r2SCAN on HSE06 geometries predicts that the Hᵢ-As_Si associate in α-quartz silicon dioxide (charge state +1, total spin 1/2, approximate point group C1) (remark: this charge is never the stable one) has a total spin-up minus spin-down population of the As atoms of 0.39 electrons, a total spin-up minus spin-down population of the H atoms of 0.01 electrons, a total spin-up minus spin-down population of the O atoms of 0.59 electrons and a total spin-up minus spin-down population of the Si atoms of 0.01 electrons. r2SCAN+rVV10//rev-vdW-DF2 gives CO₂/Al₃Sc(111) with mixed Al/Sc termination (remark: the same calculation in rev-vdW-DF2 missed its lab check on binding energies) a ΔG of adsorption at 200 °C and a pressure of 10 Pa, harmonic adsorbate model of -0.11 eV, a ΔG of adsorption at 300 °C and a pressure of 10 Pa, harmonic adsorbate model of 0.15 eV and a ΔG of adsorption at 400 °C and a pressure of 10 Pa, harmonic adsorbate model of 0.40 eV. r2SCAN predicts that vacancy-assisted silver migration in copper dialuminide (I4/mcm) (Al-site substitutional–vacancy pair, vacancy also on the Al site) has a QB(Ag, TS) from Bader charge analysis of -0.80 e, a μ(Ag) at the transition state of 0.0 μB, a defect relaxation volume in the saddle-point configuration of 2.1 Å^3, a minimum Ag-Cu distance at the transition state of 2.49 Å and a minimum Ag-Al distance at the transition state of 2.55 Å. r2SCAN+rVV10 predicts that a bilayer of PtSSe (S-Pt-Se from the bottom) on H-MoTe2 in AbA BaC stacking (site letters run upward, cations lowercase and anions uppercase, layers constrained to equal in-plane lattice constants) (remark: not checked against measurements) has a valence band maximum at the K point with respect to the top-surface vacuum level of -4.708 eV, a projected weight of the highest-energy valence band state on layer 1 from the bottom of 99 %, a projected weight of the highest-energy valence band state on layer 2 from the bottom of 1 %, an EC − E_vac,top at 0.73 of the Γ→K path of -4.210 eV, a contribution of layer 1 from the bottom to the conduction band minimum of 6 % and a contribution of layer 2 from the bottom to the conduction band minimum of 94 %. r2SCAN predicts that the point defect Alᵢ in molybdenum phosphide (P6̄m2) (remark: not checked against measurements) has an E_sol(Al) vs. bulk Al of 4.56 eV. ωB97M-V/SMD//B3LYP-D4 predicts that the aqueous-phase peroxyacetic acid oxidation of the Si-H bond in a Si(GeH₃)₂F-H cluster representing SiGe (extra explicit H2O: 3, etchant: 1 mol/L, reaction type: multistep oxidation) (remark: this method missed its lab check; the change with temperature is unreliable) has a Gibbs free energy barrier at 80 °C (largest rise from the reactants or any preceding minimum) of 102.4 kJ mol⁻¹ and a base-10 logarithm of the per-bond Eyring rate in s⁻¹ at 80 °C and an etchant concentration of 1 mol L⁻¹ of -2.3. LAK on r2SCAN geometries predicts that an O atom (bonded to 1 In and 2 Ga at 1.80 to 2.24 Å) in indium gallium oxide (amorphous, 1 In per 1 Ga) (pristine, quenched model 3) (remark: such values missed their lab check; a learned potential made the glass; the sign means little, as η is near 1) has a nuclear quadrupole coupling constant C_Q of ¹⁷O of 4.24 MHz. transition-state theory with Eckart tunneling on r2SCAN-D4//ωB97X-D3(BJ) gives the silyl-transfer reaction PtCl₂(CO)₂ + Si₂H₆ → Pt(SiH₃)Cl(CO)₂ + SiH₃Cl in the gas phase (remark: not checked against measurements; a far lower saddle may exist) a log10(k∞/cm³ molecule⁻¹ s⁻¹) at 100 °C of -30.6, a log10(k∞/cm³ molecule⁻¹ s⁻¹) at 200 °C of -27.2, a log10(k∞/cm³ molecule⁻¹ s⁻¹) at 300 °C of -25.0 and a log10(k∞/cm³ molecule⁻¹ s⁻¹) at 400 °C of -23.4. ωB97X-D3(BJ) gives gaseous ZnI2⁻ (doublet, anion of: zinc diiodide) a distance from central Zn to ligand I of 2.614 Å and a θ(I–Zn–I) of 118 °. B3LYP-D4/C-PCM predicts that Ge–N bond breaking by HF₂⁻(aq) in the Ge(OH)₃-NH₂ cluster model of an oxidized Ge nitride surface (3 extra explicit H2O, [etchant] = 1 M, associative pathway) (remark: this method missed its lab check) has a Gibbs free energy increase at 25 °C between the two points that define the ωB97M-V barrier of 20.1 kJ mol⁻¹. r2SCAN molecular dynamics gives one impact of a neutral 5 eV H atom on bare W(110) (incident along the normal, aimed at a point 0.1 Å from the highest W atom, on a line that passes 0.10 Å from W at the top and 1.48 Å from W 2.1 Å below the top, slab at 0 K, at the moment of the greatest force on the projectile) (remark: one trajectory, not a mean; leaves out the loss to the electrons, which may be larger) a force felt by the impacting particle of 35.8 eV/Å, a d(projectile–nearest W) of 1.09 Å, a depth of the projectile relative to the highest host atom (positive below, negative above) of -1.09 Å and a kinetic energy E_kin of the bombarding particle of 0.04 eV. PBEsol + dilute-defect thermodynamics predicts that the point defect V_W in tungsten disilicide (I4/mmm) (remark: not checked against measurements) has a low-temperature effective formation energy at exact stoichiometry of 2.03 eV. HSE06 on r2SCAN geometries gives an O atom (bonded to 3 In and 1 Ga; 3.66 Å from the defect) at interstitial H (charge -1; as H on metal; nearest metals Ga at 1.6 Å, Ga at 2.3 Å, In at 2.5 Å, Ga at 3.0 Å and Ga at 3.2 Å) in amorphous InGaZnO4 (cooled at 270 K/ps) (remark: such values missed their lab check; a learned potential made the glass; usually not the lowest form at this charge) a nuclear quadrupole coupling constant C_Q of ¹⁷O of -3.34 MHz. TASK predicts that Sn on Ga's site with added F near the interface of amorphous SiO₂ on amorphous InGaZnO₄ (model 2) (z = 2.5 Å into amorphous InGaZnO₄, with z = 0 at interface 1) (remark: one site in one model; one charge is only metastable; the glass itself may hold the carrier; includes a wider rearrangement of the stack; its depth differs with its charge; the same calculation in HSE06 missed its lab check) has a (+2/0) charge transition level above the VBM of amorphous InGaZnO₄ of -0.65 eV. rev-vdW-DF2 predicts that CH₂C(CH₂)OH adsorbed on the Cu(111) surface (remark: this method missed its lab check) has a formation energy referenced to gas-phase CH₄, H₂O and H₂ of 3.36 eV. r2SCAN gives the Al-rich antiphase boundary on (1 1 1) with displacement vector 1/2[1 0 0] in fluorite PtAl2 (remark: not checked against measurements) an E_APB with the Al chemical potential fixed at its elemental value of 0.637 J/m2. PBEsol ΔSCF on r2SCAN geometries predicts that the Oᵢ-Ge_Ga associate in β-gallium(III) oxide (C2/m) (charge -1, on the Ga site with 4 O at 1.84 to 1.87 Å, atom: Ge with 5 O at 1.81 to 1.87 Å, part of the defect) (remark: such values missed their lab check) has a ΔEB(Ge 2p) relative to Ge_Ga (q = +1) of -1.40 eV. PBEsol gives the In solute atom at the (110) surface of molybdenum (Im3̄m) (substitutional In on a step-edge Mo site of unreconstructed vicinal (5 4 1̄), 11.5 Å wide terraces, one In every 8.1 Å along the [11̄1] step direction) a height relative to the unrelaxed step edge of 0.25 Å, a lateral offset from the unrelaxed step edge toward the lower terrace of 0.11 Å and a minimum In-Mo distance of 2.81 Å. optB88-vdW//rev-vdW-DF2 predicts that CH₃I adsorbed on the Co(0001) surface (remark: the same calculation in rev-vdW-DF2 missed its lab check) has an Ead (negative = bound) of -0.93 eV and a formation energy referenced to gas-phase CH₄, HI and H₂ of -0.30 eV. r2SCAN+rVV10 predicts that antipolar orthorhombic (Pbca) ZrO2 with Ce on 25% of the cation sites (stress-free, one quasi-random Zr24Ce8O64 cell) has an effective coordination of Ce atoms of 6.8, a mean bond length of cerium atoms of 2.277 Å, an effective coordination of Zr atoms of 6.8, a mean bond length of zirconium atoms of 2.158 Å, an effective coordination of O atoms of 3.4 and a mean bond length of oxygen atoms of 2.180 Å. r2SCAN-D4//ωB97X-D3(BJ) predicts that gaseous NiS (name: nickel monosulfide) (remark: not checked against measurements; a ground state's spin is unsure; an electronic state is unsure) has an adiabatic electron affinity of 1.60 eV. r2SCAN+rVV10 predicts that the etch step (*Si)Si(OH)3 + H2O2(g) → *Si(OH) + Si(OH)4(g) (H2O2 breaking the last Si-Si back bond; once the site has reacted with 2 H2O) on Si(100)-(2×1), with one H on each dimer atom (1.18 nm² cell) has a Si-O distance at the transition state (a bond that the reaction forms, shorter of two) of 2.86 Å, a Si-O distance at the transition state (a bond that the reaction forms, longer of two) of 2.97 Å, a r‡(O-O), bond cleaved in the reaction of 1.59 Å, a r‡(Si-Si), bond cleaved in the reaction of 2.51 Å and a lower limit of the imaginary vibrational frequency at the transition state of 291 cm^-1. r2SCAN+rVV10 gives a shorted capacitor of wurtzite Al0.67Sc0.33N (0001) on Ti-ended TiN(111) and under Al(111) (8 cation planes thick, ordered alloy with zigzag chains of the rarer cation, rock-salt TiN and fcc Al strained to fit the film, abrupt single-domain model, polarized toward the top interface) (remark: the same calculation in HSE06 missed its lab check; the bottom electrode is strained by up to 5.6%) an electron barrier height for polarization directed away from the interface of 0.62 eV, an electron barrier height for polarization directed toward the interface of 1.10 eV, a hole Schottky barrier height with polarization pointing away from the interface of 2.69 eV and a p-type SBH (polarization into the interface) of 2.21 eV. PBEsol predicts that the V_Al-Mn_Al associate in alpha-aluminum (in the lowest-energy configuration along its migration path) (remark: a rival form or path lies close; this method missed its lab check) has an Ω_rel of -15.3 Å^3. r2SCAN gives the point defect Sᵢ in cobalt aluminide (Pm3̄m) (energetically preferred site, S with 4 Co and 2 Al neighbors) (remark: run without spin, though r2SCAN would give the crystal moments) a minimum S-Co distance of 2.00 Å, a minimum S-Al distance of 2.06 Å and a shortest distance from S to any Al site of the undistorted host lattice of 1.50 Å. optB88-vdW//rev-vdW-DF2 gives the reaction of adsorbed CpTiCl3 with adsorbed AlH₂ to give adsorbed CpTiCl2 and AlH₂Cl on Al₃Ti(110) with Al termination (remark: this method puts whole depositions too far uphill) a surface reaction energy ΔE, each adsorbate in its own cell of -1.06 eV. PBEsol predicts that F on O's site in a stack of monoclinic HfO2(010) between TiN(001) electrodes with 7.5 more O per nm² (1.6 Å from the electrode's outer plane at interface 1, at a site bonded to 1 Hf + 1 Ti, 9.4×10¹³ per cm²) (remark: one site in one model) has a Bader electrons gained by the electrode from the defect of 0.31 and a QTAIM atomic charge of F of -0.74 e. scalar-relativistic ωB97M-V predicts that the S + S system (two neutral atoms in free space) (most stable electronic state found, E = 0 for the dissociated atoms) (remark: not checked against measurements) has an interaction energy at a separation of 0.45 Å of 872.8 eV, an interaction energy at a separation of 0.5 Å of 646.7 eV, an interaction energy at a separation of 0.6 Å of 380.8 eV, an interaction energy at a separation of 0.7 Å of 242.0 eV, an interaction energy at a separation of 0.8 Å of 162.0 eV and an interaction energy at a separation of 0.9 Å of 108.2 eV. r2SCAN+rVV10 predicts that a free-standing (10-10) film of 4 cation layers cut from α (corundum, R-3c) Al2O3 (indexed on a 4.8 × 4.8 × 13.0 Å cell, bare) (remark: not checked against measurements; the film left that phase as it relaxed, and what it became depends on the search) has a mean Bader charge of the cations in cation layer 1, counted inward from the surface and averaged over the two faces of 2.49 e and a mean Bader charge of the cations in cation layer 2, counted inward from the surface and averaged over the two faces of 2.51 e. transition-state theory on r2SCAN+rVV10 gives the reaction P=O + H2O → P(OH)-OH of one molecule with one P=O bond in borophosphosilicate glass with three B and two P to 14 Si (modelled as Si28B6P4O75) (at one 1.45 Å bond picked as typical, with the attacked P bonded to O at 1.45, O at 1.57, O at 1.57 and O at 1.58 Å, and the double bond's O to P at 1.45 Å, the 1st of 2 such) (remark: not checked against measurements; the glass is a bond-switching model; other bonds change too; no tunnelling or back reaction) a log10 of the reaction rate per bond in s⁻¹ at 400 °C, in equilibrium with the gas at 1 bar of -1.9 and a log10 of the reaction rate per bond in s⁻¹ at 900 °C, in equilibrium with the gas at 1 bar of 1.0. ωB97M-V/SMD//B3LYP-D4 gives the second transition state in the aqueous cleavage of the Si-Si bond of SiH-Si across the dimer of a nine-atom cage cut from Si(100) and capped with H (a cluster model of silicon) by OH⁻ (3 further explicit waters, etchant at 1 mol/L, associative path; at this point: Si-Si breaks) a Si-Si Wiberg bond order (bond to the leaving group) of 0.71, an IAO net charge q(Si) of the central atom of 0.45 e and a q_IAO(leaving Si) of -0.12 e. RPBE on rescaled r2SCAN geometries gives a substrate-free layer, 1.27 nm thick, parallel to the (101̄0) plane of tantalum mononitride (P6̄m2) (thickness: 10 atomic layers, surfaces: nonequivalent, top termination: Ta, temperature: 300 K, current direction: [12̄10]) (remark: not checked against measurements; a slightly lower magnetic state may exist) a Sharvin conductance per unit width of 8.39 G₀/nm, a ballistic conductance per unit cross-sectional area of 0.507 ×10¹⁵ S/m², a ballistic G/A as a fraction of the bulk value of 12.3 and a (σ/τ)/(σ/τ)_bulk at equal constant τ of 11.8.